According to PBEsol, PS<sub>2</sub>Y<sub>3</sub> (space group Immm) has a cell volume per atom of 20.9 A^3/atom.
At the TASK level, SrVP2O8 (space group C2/m) shows a highest spin moment of any atom of 1.115 μ_B.
At the r2SCAN+D3(BJ) level, AlAsSe<sub>3</sub> (space group C2/m) shows a VRH shear modulus G of 11.46 GPa, an aggregate Young's modulus Y (VRH) of 29.35 GPa and a VRH Poisson's ratio of 0.281.
At the HSE06 level, CaMgO<sub>2</sub> (space group R-3m) (-1.6% biaxial strain parallel to (0001)) shows a calculated band-gap energy of 6.06 eV.
At the HSEsol level, Nb<sub>2</sub>Ru<sub>3</sub>Ti (space group P4/mmm) shows a cell volume per atom of 14.8 A^3/atom.
According to r²SCAN, Ge<sub>2</sub>S<sub>6</sub>Sn (space group C2/c) (remark: doubtful) has an orientationally averaged effective hole mass (harmonic average) of 1.498 m_0.
At the PBEsol level, Al<sub>3</sub>Hf<sub>2</sub>Zr<sub>2</sub> (space group P6/mmm) shows a cell volume per atom of 19.0 A^3/atom.
According to PET-MAD-S 1.6+D3(BJ) (machine-learned potential), AcZn2PN4 (space group I-42m) (+2.25% biaxial strain in the (100) plane) has a cell volume per atom of 12.5 A^3/atom.